First-principles data

RPBE on r²SCAN geometries gives an In-for-Si substitution in tetragonal MoSi₂ (#139) (rich limits from the elemental reference phases or the onset of spontaneous vacancy formation, neglecting secondary compound phases) (remark: not checked against measurements; may not be converged with the cell's size) a dissolution energy of In from bulk In (Mo-rich) of 1.67 eV and a dissolution energy of In from bulk In (Si-rich) of 2.36 eV.
rev-vdW-DF2 predicts that N₂O on Ir(111) with 2.9 preadsorbed PF₃ per nm² (cell cross-section 1.03 nm^2) (remark: this method missed its lab check on clean surfaces) has an energy of adsorption (negative = exothermic) of -0.64 eV and a change in adsorption energy relative to the clean surface (positive = weaker binding) of -0.07 eV.
r²SCAN + Landauer transport predicts that Mn at the Σ5 (001) twist grain boundary in bcc Mo (substituting for Mo, 2.01 solute atoms per nm²) (remark: this method missed its lab check on pure metals' clean boundaries; what a magnetic solute adds depends strongly on the functional; the functionals differ on the solute's moment; may not be converged) has a spin-up channel area-specific resistance of 2.34 fΩ m² and a RA of the spin-down channel alone of 2.26 fΩ m².
B3LYP-D4/C-PCM predicts that the third transition state for Si–N bond breaking in silicon nitride wet etching by aqueous HF₂⁻ (cluster model SiF₃-NHSi(NH₂)₃) (3 further explicit waters, etchant at 1 mol/L, associative path; at this point: H transfer) has a silicon–nitrogen separation along the bond to the leaving group of 1.932 Å and an imaginary frequency (absolute value) of 504 cm-1.